Relaxed structures from a DFT study of these cases:
- solid Zr(C11H19O2)4 (C11H19O2 has SMILES CC(C)C(=O)C=C([O-])CC(C)(C)C); molecular crystal, hypothetical packing copied from the Hf analogue
- gaseous Zr(C11H19O2)4 (C11H19O2 has SMILES CC(C)C(=O)C=C([O-])CC(C)(C)C); hypothetical packing copied from the Hf analogue

They can include metastable forms, forms that only their symmetry keeps from distorting, and reference structures, such as a clean host or a free molecule. Many lattices were held, and may come from another functional.

The crystal (Zr(C11H19O2)4), relaxed in rev-vdW-DF2 with the lattice free:
{"group": "C2/c", "cell": {"a": 14.037, "b": 17.296, "c": 19.336, "beta": 104.7}, "sites": [["C", "8f", 0.0035, 0.0737, 0.1303], ["C", "8f", 0.0065, 0.4477, 0.394], ["C", "8f", 0.0251, 0.2212, 0.5987], ["C", "8f", 0.051, 0.3866, 0.3553], ["C", "8f", 0.0539, 0.4953, 0.6608], ["C", "8f", 0.0576, 0.4099, 0.0621], ["C", "8f", 0.0682, 0.1357, 0.1315], ["C", "8f", 0.0775, 0.0792, 0.3394], ["C", "8f", 0.133, 0.22, 0.5949], ["C", "8f", 0.1391, 0.184, 0.5237], ["C", "8f", 0.1412, 0.0407, 0.7932], ["C", "8f", 0.1446, 0.1312, 0.0888], ["C", "8f", 0.1528, 0.3864, 0.3613], ["C", "8f", 0.1589, 0.0185, 0.3545], ["C", "8f", 0.1731, 0.3029, 0.6005], ["C", "8f", 0.1742, 0.0221, 0.9266], ["C", "8f", 0.1805, 0.3706, 0.9175], ["C", "8f", 0.1907, 0.1701, 0.6591], ["C", "8f", 0.1989, 0.3295, 0.3295], ["C", "8f", 0.2188, 0.3868, 0.7987], ["C", "8f", 0.2393, 0.2572, 0.8602], ["C", "8f", 0.2489, 0.3452, 0.8712], ["H", "8f", 0.0052, 0.1621, 0.9032], ["H", "8f", 0.0074, 0.4658, 0.6908], ["H", "8f", 0.0101, 0.0234, 0.0979], ["H", "8f", 0.0145, 0.3704, 0.0212], ["H", "8f", 0.0179, 0.2486, 0.6487], ["H", "8f", 0.021, 0.254, 0.9465], ["H", "8f", 0.0675, 0.4794, 0.4302], ["H", "8f", 0.0768, 0.0773, 0.7933], ["H", "8f", 0.0876, 0.451, 0.6336], ["H", "8f", 0.0906, 0.4545, 0.0348], ["H", "8f", 0.0973, 0.219, 0.4782], ["H", "8f", 0.1033, 0.3569, 0.8908], ["H", "8f", 0.1077, 0.1252, 0.5175], ["H", "8f", 0.1099, 0.0576, 0.9292], ["H", "8f", 0.1129, 0.4738, 0.1994], ["H", "8f", 0.1169, 0.376, 0.0974], ["H", "8f", 0.1197, 0.1689, 0.0414], ["H", "8f", 0.1282, 0.0118, 0.7409], ["H", "8f", 0.1294, 0.3383, 0.5562], ["H", "8f", 0.1418, 0.3726, 0.7713], ["H", "8f", 0.1455, 0.0715, 0.0687], ["H", "8f", 0.1621, 0.2421, 0.834], ["H", "8f", 0.1628, 0.1102, 0.651], ["H", "8f", 0.1697, 0.3296, 0.6515], ["H", "8f", 0.1747, 0.1927, 0.7083], ["H", "8f", 0.1856, 0.4335, 0.9273], ["H", "8f", 0.188, 0.0195, 0.4712], ["H", "8f", 0.1983, 0.4309, 0.3937], ["H", "8f", 0.1994, 0.3412, 0.9698], ["H", "8f", 0.2059, 0.0789, 0.8001], ["H", "8f", 0.213, 0.264, 0.1729], ["H", "8f", 0.2159, 0.1804, 0.5196], ["H", "8f", 0.2235, 0.4502, 0.8057], ["H", "8f", 0.2264, 0.0512, 0.3537], ["H", "8f", 0.234, 0.1305, 0.2363], ["H", "8f", 0.2377, 0.0614, 0.9348], ["H", "8f", 0.2404, 0.273, 0.0878], ["H", "8f", 0.2494, 0.1955, 0.402], ["O", "8f", 0.0096, 0.338, 0.1818], ["O", "8f", 0.063, 0.1997, 0.1642], ["O", "8f", 0.0897, 0.1349, 0.2988], ["O", "8f", 0.1525, 0.2736, 0.2917], ["Zr", "4e", 0, 0.2368, 0.25]]}

A free molecule (44 C, 76 H, 8 O and 1 Zr atoms), relaxed in rev-vdW-DF2:
129
pbc="F F F"
H -1.581 -1.884 -3.745
H -3.385 -1.883 2.251
H 2.322 4.208 -1.518
H 3.75 0.398 3.344
H -2.945 0.507 -4.592
H -4.668 0.131 -4.328
H -3.502 -1.186 -4.557
H -4.202 -1.265 -0.823
H -4.161 -2.265 -2.301
H -5.407 -1.003 -2.115
H -1.786 -4.097 3.169
H -2.379 -5.477 2.209
H -3.428 -4.071 2.473
H -2.292 -3.661 -1.13
H -3.729 -3.72 -0.071
H -2.762 -5.194 -0.341
H 6.076 1.692 -0.685
H 4.754 0.635 -0.105
H 4.914 2.288 0.532
H 3.659 1.668 -3.593
H 3.988 0.263 -2.544
H 5.335 1.304 -3.098
H 2.512 4.823 3.268
H 1.493 4.105 1.984
H 3.262 3.914 1.927
H 0.955 1.833 4.981
H 0.121 2.854 3.779
H 1.139 3.608 5.045
H -0.033 -4.685 -2.512
H 0.417 -3.668 -1.111
H 1.313 -5.174 -1.448
H 3.503 -3.844 -1.472
H 3.674 -2.423 -2.536
H 2.593 -2.342 -1.121
H 3.072 -3.91 -4.537
H 1.58 -4.889 -4.496
H 2.939 -5.285 -3.411
H -5.181 0.73 0.944
H -3.659 1.209 0.136
H -4.972 2.398 0.348
H -3.33 3.975 1.525
H -2.385 3.4 2.924
H -2.018 2.779 1.294
H -4.583 2.764 4.082
H -5.759 1.719 3.239
H -5.456 3.376 2.654
H -2.29 6.327 -1.711
H -2.544 5.923 -3.427
H -0.973 6.573 -2.89
H -3.086 3.976 -1.173
H -2.202 2.559 -1.782
H -3.201 3.542 -2.901
H 0.299 4.548 -3.834
H -1.27 3.992 -4.474
H -0.28 2.901 -3.47
H 4.686 -4.51 2.431
H 3.646 -5.087 3.759
H 4.748 -3.71 4.025
H 2.578 -4.361 1.021
H 1.246 -3.285 1.494
H 1.537 -4.805 2.4
H 2.818 -2.184 4.772
H 1.765 -3.616 4.623
H 1.334 -2.102 3.787
H 0.429 -2.8 -4.314
H 1.815 -1.724 -4.007
H -4.021 0.075 3.234
H -2.653 1.088 3.755
H 0.361 5.378 -1.289
H -0.913 4.72 -0.225
H 4.505 -1.686 2.752
H 4.035 -2.352 1.164
H -3.673 0.769 -2.175
H -0.822 -4.178 0.823
H 4.377 3.212 -1.75
H 3.171 2.514 4.02
O 0.822 -0.865 -1.695
O -1.235 0.552 1.571
O -0.177 2.224 -0.58
O 1.781 -1.007 1.062
O -1.605 0.155 -1.116
O -0.584 -1.816 0.458
O 2.231 0.993 -0.684
O 1.105 1.537 1.687
C -1.163 -1.361 -2.886
C -2.514 -1.429 1.78
C 1.858 3.281 -1.181
C 2.934 0.354 2.622
C 0.208 -1.496 -2.633
C -2.271 -0.07 2.013
C 0.479 3.273 -0.938
C 2.738 -0.832 1.905
C -1.987 -0.479 -2.16
C -1.614 -2.253 1.077
C 2.658 2.127 -1.082
C 2.08 1.467 2.507
C -3.64 -0.192 -4.102
C -4.353 -1.253 -1.912
C -2.386 -4.379 2.29
C -2.704 -4.101 -0.21
C 5.021 1.668 -0.372
C 4.286 1.3 -2.765
C 2.392 3.955 2.601
C 1.045 2.744 4.369
C 0.815 -4.308 -1.915
C 2.958 -2.997 -1.925
C 2.38 -4.455 -3.873
C -4.451 1.549 0.821
C -2.831 3.093 1.963
C -4.979 2.484 3.092
C -1.806 5.909 -2.609
C -2.52 3.58 -2.033
C -0.597 3.949 -3.602
C 4.077 -4.186 3.292
C 2.021 -3.959 1.883
C 2.176 -2.751 4.077
C 1.062 -2.371 -3.519
C -3.217 0.736 2.871
C -0.329 4.53 -1.145
C 3.646 -2.014 2.142
C -3.429 -0.225 -2.586
C -1.827 -3.761 1.006
C 4.117 2.167 -1.507
C 2.255 2.667 3.424
C 1.806 -3.529 -2.792
C -3.859 1.97 2.174
C -1.315 4.477 -2.352
C 2.964 -3.226 2.847
Zr 0.291 0.221 0.088

A free molecule (44 C, 76 H, 8 O and 1 Zr atoms), relaxed in rev-vdW-DF2:
129
pbc="F F F"
H -1.639 -1.916 -3.699
H -3.303 -1.884 2.364
H 2.261 4.202 -1.636
H 3.808 0.464 3.276
H -3.048 0.455 -4.526
H -4.76 0.062 -4.221
H -3.586 -1.243 -4.469
H -4.183 -2.317 -2.192
H -5.437 -1.065 -1.984
H -4.199 -1.307 -0.719
H -1.664 -4.078 3.253
H -2.273 -5.471 2.32
H -3.324 -4.069 2.602
H -2.725 -5.211 -0.222
H -2.288 -3.681 -1.034
H -3.696 -3.742 0.063
H 6.052 1.732 -0.824
H 4.751 0.671 -0.206
H 4.907 2.335 0.406
H 3.585 1.648 -3.688
H 3.942 0.26 -2.625
H 5.272 1.302 -3.216
H 2.554 4.886 3.149
H 1.512 4.144 1.898
H 3.279 3.96 1.806
H 0.184 2.912 3.739
H 1.222 3.692 4.971
H 1.048 1.915 4.94
H -0.055 -4.7 -2.477
H 0.414 -3.669 -1.094
H 1.312 -5.172 -1.434
H 3.496 -3.834 -1.511
H 3.64 -2.419 -2.588
H 2.586 -2.334 -1.153
H 3.01 -3.926 -4.564
H 1.522 -4.908 -4.49
H 2.9 -5.294 -3.427
H -5.158 0.691 1.069
H -3.661 1.172 0.216
H -4.98 2.352 0.443
H -3.328 3.963 1.556
H -2.341 3.418 2.939
H -2.009 2.778 1.309
H -4.502 2.778 4.16
H -5.686 1.706 3.365
H -5.419 3.357 2.746
H -2.358 6.297 -1.766
H -2.675 5.837 -3.458
H -1.084 6.499 -3
H -3.14 3.968 -1.124
H -2.282 2.528 -1.715
H -3.318 3.477 -2.83
H 0.148 4.44 -3.922
H -1.444 3.867 -4.485
H -0.42 2.808 -3.481
H 4.77 -4.442 2.418
H 3.731 -5.025 3.743
H 4.813 -3.632 4.007
H 2.668 -4.331 0.996
H 1.319 -3.269 1.455
H 1.624 -4.779 2.372
H 2.859 -2.128 4.734
H 1.826 -3.573 4.588
H 1.38 -2.07 3.741
H 0.366 -2.824 -4.303
H 1.752 -1.739 -4.027
H -3.932 0.081 3.339
H -2.561 1.117 3.808
H 0.298 5.358 -1.401
H -0.934 4.725 -0.277
H 4.556 -1.626 2.712
H 4.088 -2.3 1.129
H -3.722 0.723 -2.095
H -0.763 -4.172 0.883
H 4.322 3.223 -1.879
H 3.24 2.592 3.923
O 0.797 -0.87 -1.704
O -1.197 0.563 1.596
O -0.201 2.218 -0.606
O 1.812 -0.979 1.041
O -1.627 0.133 -1.078
O -0.556 -1.811 0.488
O 2.215 1.004 -0.738
O 1.135 1.572 1.644
C -1.208 -1.385 -2.851
C -2.45 -1.427 1.863
C 1.811 3.278 -1.272
C 2.981 0.407 2.567
C 0.168 -1.51 -2.626
C -2.214 -0.063 2.073
C 0.439 3.264 -0.999
C 2.78 -0.789 1.868
C -2.025 -0.508 -2.111
C -1.564 -2.251 1.141
C 2.624 2.134 -1.165
C 2.123 1.516 2.447
C -3.724 -0.249 -4.017
C -4.376 -1.303 -1.805
C -2.286 -4.372 2.393
C -2.673 -4.117 -0.1
C 5.003 1.704 -0.492
C 4.228 1.296 -2.866
C 2.424 4.007 2.498
C 1.12 2.816 4.311
C 0.802 -4.313 -1.899
C 2.938 -2.993 -1.958
C 2.331 -4.468 -3.885
C -4.44 1.515 0.916
C -2.809 3.093 1.993
C -4.92 2.478 3.185
C -1.908 5.847 -2.667
C -2.606 3.542 -1.989
C -0.74 3.851 -3.637
C 4.152 -4.122 3.273
C 2.101 -3.93 1.852
C 2.229 -2.707 4.039
C 1.01 -2.387 -3.522
C -3.145 0.745 2.945
C -0.383 4.512 -1.211
C 3.699 -1.963 2.107
C -3.478 -0.271 -2.506
C -1.766 -3.761 1.089
C 4.075 2.179 -1.617
C 2.311 2.731 3.342
C 1.773 -3.536 -2.8
C -3.819 1.963 2.247
C -1.412 4.423 -2.38
C 3.029 -3.179 2.817
Zr 0.296 0.228 0.08
